[HSE06] BaMnIrAs₂ [I4̄m2, No. 119] (remark: not the ground state): net spin moment = 0.67 μB per atom
[r²SCAN] SnSi₇C₂ [Cm, No. 8], neutral Liᵢ center, cell size N_atoms = 30: largest host-atom relaxation distance = 0.170 Å
[HSE12] Hf₃VS₈ [P2/m, No. 10]: largest on-site spin moment = 1.104 Bohr magnetons
[SCAN+rVV10] YCuO₃ [Pbcm, No. 57], (010) facet, 12.1 Å thick film: conduction band minimum below the vacuum level = 4.90 eV
[PET-MAD-S 1.6 (machine-learned potential)] TiSnS₄ [Imma, No. 74]: lowest q = 0 optical phonon frequency ν_opt (minus sign if imaginary) = 58.65 cm^-1
[HSE06] Ti₂NbCN₂ [I4mm, No. 107], (110) facet, 8.6 Å thick film (remark: doubtful: it includes the strain energy of another functional's geometry): surface energy per unit area = 1.52 J/m2
[TM] Mg4Pt2Ag [R-3m], Cu substituting for Ag, 1 in 4 (remark: doubtful: it includes the strain energy of another functional's geometry): ΔE_sub = 0.33 eV
[PET-OMat-S (machine-learned potential)] Ga₃Al₃PAs₅ [Pmm2, No. 25], neutral P_Al center (site 1 of 2), vs. pure elements, 24 atoms/cell: energy of formation = 2.58 eV
[WC] CsGeBiBr6 [P312], (11-20) surface, 10.9 Å film: E_vac − E_VBM = 6.15 eV
[HSE06] RbCu₂I₃ [Pnma, No. 62], Cs_Rb center, 1-in-8 replacement (remark: doubtful: it includes the strain energy of another functional's geometry): ΔE_sub = -0.16 eV
[r²SCAN] Ti₂AlC [R3m, No. 160], Zr_Ti center (site 1 of 2), 1-in-14 replacement: ΔE_sub = 0.43 eV
[GGA-PBEsol] Pd₈Ga₂Ge [Immm, No. 71], neutral Vac_Pd center (next to 2 Ga, 2 Ge and 7 Pd), cell size N_atoms = 33: density of states N(E) averaged over approximately EF ± 0.4 eV = 0.425 states/eV per atom
[HSE06] TaNb3Ru4 [P4/mmm], (110) surface, 4.3 Å film: density of states N(E) averaged over approximately EF ± 0.2 eV = 0.706 states/eV per atom
[r²SCAN] M'-LuTaO₄ [P2/c, No. 13]: Hill shear modulus = 75.91 GPa, Hill-averaged Young's modulus = 194.6 GPa, Poisson's ratio (Voigt–Reuss–Hill average) = 0.282, longitudinal wave velocity of the polycrystalline aggregate = 5.072 km/s, polycrystalline shear wave velocity = 2.795 km/s, θD from elastic constants = 405.5 K
[GGA-PBEsol] VCrMnSi [F4̄3m, No. 216], (110) facet, 8.0 Å thick film (remark: doubtful): density of states N(E) averaged over approximately EF ± 0.2 eV = 0.905 states/eV per atom, electron spin polarization in an energy window around EF = -8.66 %, largest on-site spin moment = 2.088 Bohr magnetons
[SOGGA] Ag₃GaTe₄ [I4̄2m, No. 121], neutral Bᵢ center, cell size N_atoms = 32: density of states N(E) averaged over approximately EF ± 0.4 eV = 0.479 states/eV per atom
[PET-MAD-S 1.6 (machine-learned potential)] SrMg₂SnSi [I4mm, No. 107]: E_f = -0.45 eV per atom
[rev-vdW-DF2] Ti₃Br₂Cl₄ [P1, No. 1] (remark: doubtful: it relaxed to a cell whose proportions differ from the given one's by over 8%): mean atomic volume = 20.3 Å3/atom
[HSE06] thortveitite-type Mn₂As₂O₇ (remark: not the ground state): minimum nearest-neighbour distance = 1.670 Å
[GGA-PBEsol] AlPSiS, neutral Vac_Si center in a sheet, cell size N_atoms = 48 (remark: doubtful): conduction band minimum below the vacuum level = 5.52 eV
[HSE06] CaBi₂O₄ [C2/m, No. 12], Zr_Bi center, 1-in-8 replacement: computed largest energy gap near the Fermi level = 2.392 eV, computed energy separation between the highest filled and lowest empty states = 0.000 eV
[HSE06] Sr2As [I4/mmm], Bi substituting for As, 1 in 10: computed energy separation between the highest filled and lowest empty states = 0.103 eV
[GGA-PBEsol] AuCu2 [I41/amd], (001) surface, 23.0 Å film: surface energy per unit area = 1.34 J/m2
[HSE06] Mg2NiGa3 [Cmcm], (010) surface, 4.2 Å film (remark: doubtful: it includes the strain energy of another functional's geometry): surface energy per unit area = 1.16 J/m2
[HSE06] ScHfPtPd [F4̄3m, No. 216], neutral Sc_Hf center, cell size N_atoms = 32: density of states N(E) averaged over approximately EF ± 0.4 eV = 0.554 states/eV per atom
[r2SCAN+rVV10] Sr₂Pd₄Zn₃Al [P4̄m2, No. 115], neutral Vac_Pd center (site 1 of 3), cell size N_atoms = 30: density of states N(E) averaged over approximately EF ± 0.4 eV = 0.376 states/eV per atom
[PET-OMat-S+D3(BJ) (machine-learned potential)] Hf₂Zr₂SnS₁₀ [C2/m, No. 12]: E_f = -1.44 eV per atom
[LDA] MnCoNi₂ [I4/mmm, No. 139] (remark: doubtful: it includes the strain energy of another functional's geometry): E_f = 0.04 eV per atom
[r²SCAN] Mg3YCu3 [P63/m], (0001) surface, 8.7 Å film: surface energy per unit area = 1.05 J/m2
[r²SCAN] Y₂Cr₂CSi₂ [C2/m, No. 12], (100) facet, 12.8 Å thick film (remark: doubtful): ⟨dNN⟩ = 2.245 Å, film thickness measured between the outermost atomic centers = 12.21 Å, minimum nearest-neighbour distance = 1.895 Å
[GGA-PBEsol] Mg₂Cd₃SSe₄ [Cm, No. 8], neutral Vac_Mg center (next to 3 S and 1 Se), vs. pure elements, 30 atoms/cell: energy of formation = 5.31 eV
[r²SCAN] SnGe₄Si₉ [R3m, No. 160], neutral Vac_Ge center (next to 1 Ge and 3 Si), cell size N_atoms = 42: average outward relaxation of the first-neighbor shell around the defect = -0.609 Å, largest host-atom relaxation distance = 2.285 Å